Calculated properties

Crystal	Space group	Case	Theory	Strain-induced change in total energy [meV atom⁻¹]	Average in-plane stress (tensile positive) [GPa]
intermetallic Fe3Pt2Ni3	Pmmm	(010) biaxial strain, ε = -1%	EAM (force field)	0.996	-1.416